Computed values

We ran rev-vdW-DF2 on the band of the antisymmetric deformation of GeH3 bonded to Ge (4 modes per cell) at the reacting site after the step Ge2H6(g) → GeH3* + GeH3* (at the two atoms of one dimer (bare Ge and bare Ge)) on H/Si(001)-(2×1) (fully covered apart from the reacting sites) (lateral cell size 2.4 nm²) (remark: the product may have lower forms) and found that its intensity-weighted mean harmonic frequency is 846 cm⁻¹.